Calculated properties

w-aluminum nitride, substitutional Zr on the Al site paired with an Al monovacancy (ZrAl–VAl), charge +1, spin 3/2, about Cs symmetry, nucleus: Al with 4 N at 1.87 to 1.88 Å, 1.88 Å from the atom with the most spin, mean of 2 alike | hybrid DFT (HSE06) (remark: the ground state is unsure; the isotropic part lacks core polarization) | smallest-magnitude principal value of the ²⁷Al hyperfine tensor: -8.99 MHz | intermediate-magnitude principal value of the ²⁷Al hyperfine tensor: -9.98 MHz | aluminum-27 A-tensor principal value with the largest magnitude: -10.2 MHz